{"compound": "amorphous InGaZnO₄", "system": "Ga atom (bonded to 4 O; 3.02 Å from the defect) at interstitial H (charge +1; as a hydroxyl; nearest metals In at 2.6 Å, Ga at 2.7 Å, Zn at 2.7 Å, Zn at 2.8 Å and Ga at 3.0 Å)", "method": "HSE06 on r²SCAN geometries", "remark": "such values missed their lab check; a learned potential made the glass", "C_Q(⁷¹Ga) [MHz]": 24.8}